First-principles data

InGa2AlP4 [No. 8]
functional: HSE06@PBE
computed energy band gap: 2.17 eV

GaS, two-dimensional crystal
functional: PBE
average nearest-neighbor distance: 2.358 Å
thickness d from the bottommost to the topmost atom: 4.644 Å
cell parameter a: 3.624 Å
average S-site bond length (3 nearest neighbors): 2.358 Å